DD-r2SCAN + one-dimensional multiphonon theory with HSE06 coupling predicts that the vacancy-Mg pair (V_{O}–Mg_{Hf}) in monoclinic hafnium oxide (P21/c) (3-fold Hf-coordinated O site, mean distance 2.08 Å, total magnetic moment 1 μB for q = -1 and 0 μB for q = -2, metastable configuration for q = -2) (remark: such values missed their lab check badly, and real capture can be far faster) has a direct nonradiative multiphonon electron capture cross section at T = 300 K, initial charge state -1 of 3.5e-17 cm².
r2SCAN + one-dimensional multiphonon theory with HSE06 coupling predicts that Pb substituting for Ga (Pb_{Ga}) in β-gallium oxide (C2/m) (Ga site with 6 O ligands, mean bond length 2.00 Å, net spin moment 1 μB when the charge is 0 and 0 μB when it is -1) (remark: one charge is never the lowest (negative U); the host also self-traps holes; other routes probably dominate; such values missed their lab check badly, and real capture can be far faster) has a hole capture cross section by direct multiphonon emission at 300 K for the defect in charge state -1 of 6.6e-22 cm².
HSE06 + one-dimensional multiphonon theory predicts that the vacancy-Si pair (V_{Ga}–Si_{As}) in cubic gallium arsenide (total magnetic moment 0 μB for q = 0 and 1 μB for q = -1) (remark: it has rearranged away from the named sites; the same atoms are lower as another defect; one charge is never the lowest (negative U); one vibration describes it poorly; such values missed their lab check badly, and real capture can be far faster) has a direct nonradiative multiphonon electron capture cross section at T = 300 K, initial charge state 0 of 6.9e-17 cm², a direct nonradiative multiphonon electron capture cross section at T = 150 K, initial charge state 0 of 4.7e-17 cm², a direct nonradiative multiphonon electron capture cross section at T = 450 K, initial charge state 0 of 8.9e-17 cm², a Cn (300 K, direct multiphonon capture, defect charge q = 0 before capture) of 3.3e-09 cm³/s and an Eσ for electron capture near 300 K, initial charge state q = 0 of 0.02 eV.
DD-r2SCAN + one-dimensional multiphonon theory with HSE06 coupling gives the vacancy-In pair (V_{O}–In_{Zn}) in wurtzite zinc oxide (total magnetic moment 1 μB for q = +2 and 0 μB for q = +1) (remark: one charge is never the lowest (negative U); the pair isn't bound at some charges; from an extrapolated curve; such values missed their lab check badly, and real capture can be far faster) a hole capture cross section by direct multiphonon emission at 300 K for the defect in charge state +1 of 9.2e-19 cm².
HISS + one-dimensional multiphonon theory with HSE06 coupling predicts that Au substituting for Zr (Au_{Zr}) in monoclinic zirconia (overall spin moment 1 μB when the defect charge is +2, 0 μB when it is +1, metastable arrangement when it is +1) (remark: the host also self-traps holes; such values missed their lab check badly, and real capture can be far faster) has a hole capture cross section by direct multiphonon emission at 300 K for the defect in charge state +1 of 2e-18 cm².
HSE06 + one-dimensional multiphonon theory predicts that Mo substituting for Ti (Mo_{Ti}) in tetragonal strontium titanate (I4/mcm) (total magnetic moment 1 μB for q = +1 and 2 μB for q = 0) (remark: the carrier changes its orbital on the way; depends on the cell's size; may include a distortion of the host itself; from an extrapolated curve; other routes probably dominate; such values missed their lab check badly, and real capture can be far faster) has a hole capture cross section by direct multiphonon emission at 300 K for the defect in charge state 0 of 2.8e-22 cm², a hole capture cross section by direct multiphonon emission at 150 K for the defect in charge state 0 of 7.5e-23 cm², a hole capture cross section by direct multiphonon emission at 450 K for the defect in charge state 0 of 1.8e-21 cm², a Cp (300 K, direct multiphonon capture, defect charge q = 0 before capture) of 1.8e-15 cm³/s and a thermal activation energy of σp near 300 K, hole capture by the defect in charge state 0 of 0.09 eV.
r2SCAN + one-dimensional multiphonon theory with HSE06 coupling predicts that Mg substituting for Al (Mg_{Al}) in alpha-alumina (total magnetic moment 1 μB for q = 0 and 0 μB for q = -1) (remark: depends on the cell's size; from an extrapolated curve; near or past the s-wave limit, so it only shows fast capture; such values missed their lab check badly, and real capture can be far faster) has a hole capture cross section by direct multiphonon emission at 300 K for the defect in charge state -1 of 9.4e-15 cm².
HSE06 + one-dimensional multiphonon theory gives Au substituting for Ti (Au_{Ti}) in rutile titanium dioxide (P42/mnm) (overall spin moment 1 μB when the defect charge is -2, 0 μB when it is -3, metastable arrangement when it is -2) (remark: depends on the cell's size; a lower state was found; such values missed their lab check badly, and real capture can be far faster) a direct nonradiative multiphonon electron capture cross section at T = 300 K, initial charge state -2 of 9.9e-16 cm², a direct nonradiative multiphonon electron capture cross section at T = 150 K, initial charge state -2 of 1.2e-15 cm², a direct nonradiative multiphonon electron capture cross section at T = 450 K, initial charge state -2 of 8.9e-16 cm², a Cn (300 K, direct multiphonon capture, defect charge q = -2 before capture) of 1.2e-08 cm³/s and an Eσ for electron capture near 300 K, initial charge state q = -2 of -0.01 eV.